Calculations on the HfZrCN(11-20) surface (space group R3m) (9.7 Å thick layer) with PBEsol yield a surface energy σ of 3.38 J m⁻².

Calculations on the ordered Ga0.8Al0.2P0.2As0.8(100) surface (space group I-4m2) (6.0 Å thick layer) with PBEsol yield a computed E_g (direct) of 0.686 eV.

With PBEsol, we obtain for substitutional Fe on the vanadium site (6-fold site) in V2SbTeS (space group P21/m) (with 25% iron) an a of 6.403 Å, a lattice parameter b of 3.343 Å, a c-axis lattice parameter of 9.288 Å, a ⟨d_NN⟩ (dopant site, 6-fold coordination) of 2.513 Å and a ΔV/V (per-atom volumes) of 1.742 %.

With PBE+D3(BJ), we obtain for In2GaSe2S (space group Cm) a formation energy of -0.52 eV atom⁻¹.

With PBEsol, we obtain for the WP(11-20) surface (space group P-6m2) (8.0 Å thick layer) a ⟨d_NN⟩ of 2.416 Å, a z_max − z_min of the slab's atomic positions of 6.818 Å and a min. internuclear distance of 2.377 Å.

Calculations on LiFe6Ge4 (space group R-3m) with LDA yield a total magnetic moment per atom of 0.84 μ_B/atom.

With r2SCAN, we obtain for substitutional N on the O site (next to 2 Ca and 2 Zn) in CaZn3O4 (space group Amm2) (with 6.25% nitrogen) (remark: doubtful) a largest on-site spin moment of 0.590 Bohr magnetons.

With PET-OMat-S (machine-learned potential), we obtain for the cubic TaC(001) surface (4.5 Å thick layer) a surface energy σ of 1.42 J m⁻². Measurements on TaC (phase not stated) find a mean surface energy of 1.29 J/m² (1373 K).

With rev-vdW-DF2, we obtain for BiVC2 (space group P3m1) a computed energy band gap of 0.00 eV.

Calculations on Sc3BSn (space group Pm-3m) with HSE03 yield a computed energy band gap of 0.00 eV.

Calculations on a neutral Ta-on-Ni antisite in Ta3Ni2Si (space group Fd-3m) (24-atom cell) with PBEsol yield a mean outward relaxation of the nearest neighbours around the defect of 0.064 Å and a maximum displacement of a host atom from its unrelaxed position of 0.126 Å.

With PBEsol, we obtain for the D022 NbAl3(100) surface (5.8 Å thick layer) an electronic density of states near the Fermi level (within about 0.2 eV) of 0.680 states/eV per atom.